TiW2C [P4/nmm]
functional: GGA-PBEsol
ΔH$_f$: -0.37 eV atom⁻¹

Zr$_6$Re$_6$AlSi$_5$ [P$\bar{6}$2c]
functional: r2SCAN meta-GGA
ΔH$_f$: -0.76 eV atom⁻¹

HfTa$_2$B$_2$ [P4/mbm]
functional: r2SCAN meta-GGA
ΔH$_f$: -0.58 eV atom⁻¹

Ge$_2$SiAs$_4$ [I$\bar{4}$]
functional: r2SCAN meta-GGA
ΔH$_f$: -0.02 eV atom⁻¹

LiHf3Re2 [P4/mmm]
functional: r2SCAN meta-GGA
ΔH$_f$: -0.19 eV atom⁻¹

Zr9O10 [Pnma]
functional: r2SCAN meta-GGA
ΔH$_f$: -2.96 eV atom⁻¹

TaVB$_3$ [Cmcm]
functional: r2SCAN meta-GGA
ΔH$_f$: -0.77 eV atom⁻¹

MgV$_3$O$_4$ [C2/m]
functional: r2SCAN meta-GGA
ΔH$_f$: -2.40 eV atom⁻¹

NaMnAs [P4/nmm]
functional: r2SCAN meta-GGA
ΔH$_f$: -0.69 eV atom⁻¹

LuScO$_3$ [P6$_3$cm]
functional: r2SCAN meta-GGA
ΔH$_f$: -3.81 eV atom⁻¹

Ga$_4$Ti$_5$O$_{16}$ [C2/m]
functional: r2SCAN meta-GGA
ΔH$_f$: -2.82 eV atom⁻¹

Mg$_2$Zn$_2$InNS$_4$ [P3m1]
functional: r2SCAN meta-GGA
ΔH$_f$: -1.05 eV atom⁻¹

Na$_7$CuTe$_2$O$_{10}$ [P$\bar{1}$]
functional: r2SCAN meta-GGA
ΔH$_f$: -1.59 eV atom⁻¹

TiW$_2$B$_6$ [R$\bar{3}$m]
functional: r2SCAN meta-GGA
ΔH$_f$: -0.61 eV atom⁻¹

CoNi$_3$Si$_8$ [Pm$\bar{3}$m]
functional: r2SCAN meta-GGA
ΔH$_f$: -0.41 eV atom⁻¹

Fe$_5$Co$_2$B$_2$ [I4$_1$/amd]
functional: r2SCAN meta-GGA
ΔH$_f$: -0.23 eV atom⁻¹

YPa2C3 [I4/mmm]
functional: r2SCAN meta-GGA
ΔH$_f$: -0.54 eV atom⁻¹

DyOs$_2$SiC [Cmcm]
functional: r2SCAN meta-GGA
ΔH$_f$: -0.61 eV atom⁻¹

Ti$_2$Fe [I4/mcm]
functional: r2SCAN meta-GGA
ΔH$_f$: -0.01 eV atom⁻¹

BiMgCdInO$_6$ [R3]
functional: r2SCAN meta-GGA
ΔH$_f$: -1.65 eV atom⁻¹

Sc$_6$Ga$_2$C [Fm$\bar{3}$m]
functional: r2SCAN meta-GGA
ΔH$_f$: -0.58 eV atom⁻¹

ScNiAl [Cmcm]
functional: r2SCAN meta-GGA
ΔH$_f$: -0.62 eV atom⁻¹

Zr4Zn2O [C2/m]
functional: r2SCAN meta-GGA
ΔH$_f$: -1.02 eV atom⁻¹

La$_2$CBr [R$\bar{3}$m]
functional: r2SCAN+rVV10
ΔH$_f$: -1.12 eV atom⁻¹